Neutral F(i) in SnSi7 (P2_1/m) (supercell size: 32 atoms, chemical potential limit: Si-rich) was studied in HSE06 (remark: doubtful: it includes the strain energy of another functional's geometry), where its formation energy equals -2.09 eV.